Q: What does r2SCAN+rVV10 give for an O atom (bonded to H and C; donating an H bond to O) of intact adsorbed CF3COOH on dried amorphous SiO2, with strained, exposed Si and 1.4 free OH per nm² (coverage 0.69 per nm²) (remark: one small patch, and a learned potential made the glass; the surface is metastable, as it has a lower form; at best metastable, as a reacted form is lower)?
A: The bond length d(O-H) is 1.02 angstrom, the bond length d(O-C) is 1.27 angstrom, the H···acceptor distance of the hydrogen bond donated to O is 1.57 angstrom and the height relative to the topmost heavy atom of the surface before adsorption is -0.3 angstrom.